Simulation summary

| formula | symmetry | theory | ρ [g/cm^3] | nearest-neighbor distance averaged over all atoms [Å] | a [Å] | b [Å] | unit-cell parameter c [Å] | mean distance d_avg of the 4 nearest atoms from the Li site [Å] |
|---|---|---|---|---|---|---|---|---|
| Li2GeTe3 | Imm2 | r²SCAN | 4.273 | 2.624 | 4.292 | 13.19 | 6.445 | 2.745 |